When Pb3SnSe4 (P4/mmm) is calculated with HSE06, the calculated direct band gap is 0.224 eV.
We ran PBEsol+D3(BJ) on the neutral magnesium vacancy (next to 1 Se and 3 Te) in ordered Mg0.4Zn0.6Se0.8Te0.2 (R3m) (40-atom cell, from the pure elements) (remark: doubtful: it includes the strain energy of another functional's geometry) and found that its energy of formation is 3.09 eV.
When In4Ga2ScAlO12 (P1) is calculated with PBEsol (remark: doubtful: it relaxed to a cell whose proportions differ from the given one's by over 8%), the E_form is -2.08 eV atom⁻¹.
When SrPF (Cmcm) is calculated with PET-MAD-S 1.6 (machine-learned potential), the mean atomic volume is 19.2 Å3/atom.
When Ag2PbBr4 (C2/m) is calculated with MACE-MPA-0 (machine-learned potential) (remark: doubtful: the cell is unstable against strain in DFT), the bulk elastic modulus is 14 GPa.
When an isolated sheet of Nb2W2O11 (R-3m) (2 layers) is calculated with HSE06+D3, the electron affinity χ is 6.36 eV.
When a manganese-for-copper substitution in LuCuAs2 (P4/nmm) (1 in 8) is calculated with r2SCAN+rVV10, the DOS within ~0.4 eV of E_F is 0.194 states/eV per atom, the spin polarisation near the Fermi level is 7.62 %, the total spin moment per cell is 4.536 μ_B and the largest single-site spin moment (m_max) is 3.903 μ_B.
We ran PBEsol on a neutral aluminum-on-rhodium antisite defect in TiRh4Zn2Al (P4/mmm) (32-atom cell) and found that its DOS within ~0.4 eV of E_F is 0.289 states/eV per atom.
When the neutral nickel vacancy (site 5 of 5) in PtPd2Ni5 (Pmm2) (32-atom cell, from the pure elements) is calculated with PET-OMat-S (machine-learned potential), the energy of formation is 1.23 eV.
We ran SCAN+rVV10 on the (0 1 0) surface of Ca2ZrO4 (Pbam) (19.6 Å film) (remark: doubtful: it includes the strain energy of another functional's geometry) and found that its surface energy per unit area is 1.45 J/m^2.
We ran LDA on a sheet of PtSe4 (P21/c) (2 layers) and found that its DOS within ~0.2 eV of E_F is 0.382 states/eV per atom.
When the neutral germanium vacancy (site 4 of 8) in TaMo2RuGe8 (Pm) (24-atom cell) is calculated with HISS, the DOS within ~0.4 eV of E_F is 0.279 states/eV per atom.
We ran OFR2 on ScFe4P2 (P42/mnm) and found that its DOS within ~0.4 eV of E_F is 0.875 states/eV per atom, its spin polarisation near the Fermi level is -3.65 % and its largest single-site spin moment (m_max) is 0.874 μ_B.
When ZrRh3Zn2 (P-3m1) is calculated with PBEsol, the E_form is -0.65 eV atom⁻¹.
When the (0 0 1) surface of Ba2NiN2 (I4/mmm) (12.6 Å film) is calculated with r2SCAN, the magnetization M is 0.40 Bohr magnetons per atom.
When H substituting for O (5-fold site) in Ba3V2O8 (R-3m) (1 in 16) is calculated with r2SCAN+D3(BJ), the ΔE_sub is 4.92 eV.